DFT results

Zr2STe2Se in Cm
functional: LAK
computed E_g: 0.00 eV

Hf₃ZnCd₂Ga₆ in C2/m
functional: PBEsol
v_L (polycrystal): 4.284 km s⁻¹
transverse sound velocity v_t of the polycrystalline aggregate: 2.379 km s⁻¹
Debye temperature from elastic constants: 306.5 K

FeCo₂GaC in P4/mmm
functional: mBEEF
magnetic moment: 0.79 μ_B/atom

MgZrN2 in R-3m, at 15 GPa
functional: PBEsol
frequency of the lowest Γ-point optical mode (negative values denote imaginary frequencies): 206.0 1/cm
ε_∞ (isotropic average): 9.053
average lattice thermal conductivity at 300 K: 30.30 W/m-K
κ_L (⊥ c, 300 K): 34.11 W/m-K
c-axis lattice thermal conductivity at 300 K: 22.70 W/m-K
orientation-averaged phonon thermal conductivity at 300 K for isotopically pure material: 32.36 W/m-K

BaCaAu₂AsP in C2/m
functional: HSE06
ΔE_mix vs. P3̄m1 BaCaAu₂As₂ and P3̄m1 BaCaAu₂P₂: 0.463 meV/atom

ZrTiNi in P4/nmm, with the lattice vectors of ZrTiPd
functional: PBEsol+DMFT
largest long-lived d-shell local moment in the paramagnetic state: 0.169 μB
highest instantaneous on-site magnetic moment of the d electrons: 1.666 μB
quasiparticle mass renormalization: 1.237

Ti₃In in Pmmn
functional: HSE06
computed E_g: 0.00 eV

MgLaCoAl2 in P4/mmm
functional: r2SCAN
E_form: -0.32 eV atom⁻¹

La₂ScRhZn₂ in I4/mmm
functional: PBEsol
average volume per atom: 21.8 Å3/atom

rock-salt tin telluride
functional: r2SCAN
incompressibility: 44 GPa
expt.: bulk modulus = 42 GPa (NaCl type, mean cation polyhedral modulus, equals crystal's by symmetry)

cesium lead bromide in I4/mcm, ε_biax = +0.8% in the (110) plane
functional: HSE06
computed E_g: 2.52 eV

Sc₂ZrGa in P4/mmm
functional: optB86b-vdW
E_form: -0.34 eV atom⁻¹

NiV₂Te₄ in C2/m
functional: PBEsol
E_form: -0.29 eV atom⁻¹

8H-silicon carbide, +1.5% uniaxial deformation along [11̄00]
functional: r2SCAN+D3(BJ)-ATM
static dielectric constant: 9.9
expt.: unstrained SiC (6H): static permittivity = 10.2 (20 K, at 1-100 kHz)

CsSnH in Ama2
functional: BEEF-vdW
effective mass of electrons: 0.19 m_e

rock-salt magnesium selenide, -1.5% uniaxial deformation along [111]
functional: OFR2
average volume per atom: 19.8 Å3/atom

Sb₆S₃Se₂Te₄ in Cm, 4.5 GPa
functional: HISS+SOC
computed E_g: 0.00 eV

baddeleyite-type TaNO
functional: r2SCAN
computed E_g: 2.35 eV
expt.: band gap = 2.4 eV

Cr₂Mn in Cmcm, ε_biax = +1.6% in the (010) plane
functional: r2SCAN
average volume per atom: 11.3 Å3/atom

BeZnHg₄TeSe₅ in Cm
functional: SevenNet-0 (machine-learned potential)
average volume per atom: 27.8 Å3/atom

Ag₂Ga₂STe₃ in P3m1
functional: rVV10
E_form: -0.06 eV atom⁻¹

Be₅CdTe₆ in P31m
functional: PBEsol
E_form: -0.33 eV atom⁻¹

ScBiO₃ in Cc
functional: PBEsol
E_form: -2.42 eV atom⁻¹

Fe₆CoNi₂Si₃ in Imm2
functional: PBEsol
magnetic moment: 1.19 μ_B/atom